DD-PBE0 on HSE06 geometries gives a defect pair of a calcium substitutional on gallium and a phosphorus substitutional on nitrogen in wurtzite GaN in P6$_{3}$mc, #186 (charge 0, spin 1/2, about C3v symmetry, nucleus: Ga with 4 N at 1.94 to 1.95 Å, 4.48 Å from the atom with the most spin, mean of 6 alike) a ⁶⁹Ga quadrupolar coupling constant C$_{Q}$ of 3.36 MHz and a Voronoi spin population of the atom of 0.002 electrons.

HSE06 predicts that carbon at an interstitial site in monoclinic Ga$_{2}$O$_{3}$ (charge +1, spin 1/2, about C1 symmetry, nucleus: Ga with 6 O at 1.93 to 2.08 Å, 3.2 Å from the atom with the most spin) (remark: this charge is never the stable one) has a ⁶⁹Ga quadrupolar coupling constant C$_{Q}$ of 19.0 MHz, a η of 0.68, a Voronoi spin population of the atom of 0.012 electrons, a s-orbital spin population in the atom's PAW sphere of 0.007 electrons, a p-orbital spin population in the atom's PAW sphere of 0.006 electrons and a d-orbital spin population in the atom's PAW sphere of 0.002 electrons.